Simulation summary

formula	symmetry	system	theory	remark	result
Ti2SiGe	Pmma	+2% biaxial strain in the (010) plane	DFT-LDA	doubtful	strain energy 5.112 meV/atom
Ga6P5As	P3m1	-1% biaxial strain in the (0001) plane	GFN1-xTB (tight binding)	-	atomic volume 22.4 Å3/atom
KAgN2O4	Cm	-	HSE06@PBE	-	calculated Eg 3.90 eV
SnPbSSe	Pm	-0.75% uniaxial strain along [010]	B3PW91	-	calculated lowest direct bandgap 1.819 eV
Janus SnSSe	P3m1	+3.6% uniaxial strain along [11-20], other dimensions held	PBE+D3(BJ)	-	calculated lowest direct bandgap 0.887 eV
AuIn4	Ccce	+2% biaxial strain in the (010) plane, other dimensions held	GGA-PBEsol	-	electronic density of states near the Fermi level (within about 0.2 eV) 0.388 states/eV per atom; average in-plane stress (tensile positive) 2.282 GPa
Sr4BiSb	Cmmm	-	rev-vdW-DF2	doubtful: it includes the strain energy of another functional's geometry	formation energy from the elements -0.86 eV/atom
ZrVC2	C2/m	-1.6% uniaxial strain along [100]	r²SCAN	-	electronic density of states near the Fermi level (within about 0.2 eV) 0.423 states/eV per atom; strain energy 3.409 meV/atom; σ (uniaxial, tension positive) -6.186 GPa
BaSnO2	P4mm	-	optB88-vdW	-	single-crystal elastic constant C33 45.09 GPa; single-crystal elastic constant C44 24.13 GPa; Poisson's ratio (Voigt–Reuss–Hill average) 0.298
Ba2BiSbO6	Fm-3m	-	MACE-MPA-0+D3(BJ) (machine-learned potential)	-	formation energy from the elements -2.29 eV/atom
In5P2As3	Imm2	+2% biaxial strain in the (010) plane, other dimensions held	GFN1-xTB (tight binding)	-	lowest zone-centre optic mode frequency (negative when imaginary) 30.76 cm-1
SrPbRu2O6	Pmn2_1	-	r²SCAN	-	electronic density of states near the Fermi level (within about 0.4 eV) 0.302 states/eV per atom; near-EF spin polarization -75.45 %; largest local spin magnetic moment μ_spin 1.116 μB
WMo3Se4Te4	Pm	-	GGA-PBE	-	calculated lowest direct bandgap 0.913 eV
WMoS4	-	sheet, -0.75% biaxial strain in its plane	GGA-PBEsol	doubtful	average electron effective mass 0.65 mₑ
RbKCa2F6	Fm-3m	-	GGA-PBE	-	formation energy from the elements -3.45 eV/atom
YAlS3	Pm-3m	at 2.5 GPa	GGA-PBEsol	-	length of lattice vector a 4.540 Å; mass density 3.763 g/cm^3; mean nearest-neighbour (NN) spacing 2.458 Å; mean bond length between the S site and its 2 nearest neighbours 2.270 Å
IrCoNi2Si4	Pm	-2.4% biaxial strain in the (001) plane	GGA-PBEsol	-	length of lattice vector a 5.121 Å; cell parameter along the b axis 3.166 Å; unit cell dimension c 5.957 Å; mass density 8.267 g/cm^3; mean nearest-neighbour (NN) spacing 2.278 Å; minimum first-shell coordination distance d_min of Si 2.232 Å
Si3N2O3	Cmc2_1	-	PBE+D3	doubtful	direction-averaged hole mass mh (harmonic mean) 1.579 mₑ
C15 HfV2	Fd-3m	-	PET-MAD-S 1.6 (machine-learned potential)	without LO-TO splitting	highest-frequency Γ mode without LO–TO splitting 140 cm-1
Sr4As2O	I4/mmm	-	r2SCAN+rVV10	-	calculated Eg 1.51 eV
Ga5P2As3	R3m	-4.5% biaxial strain in the (0001) plane, other dimensions held	GFN1-xTB (tight binding)	-	strain energy 50.52 meV/atom; average in-plane stress (tensile positive) -8.667 GPa
Cd3ZnS3Se	Imm2	-	PET-OMat-S (machine-learned potential)	-	Hill-averaged shear modulus GH 20.20 GPa; E_VRH 53.83 GPa; maximum phonon frequency at Γ (simulation cell) 280.0 cm-1; energy relative to the ordered R3m structure 1.388 meV/atom
NaBa3BiO6	R-3c	+2% uniaxial strain along [1-100]	DFT-LDA	-	atomic volume 16.8 Å3/atom
Li7TiO6	R3	-	SevenNet-0 (machine-learned potential)	-	bulk modulus B0 76 GPa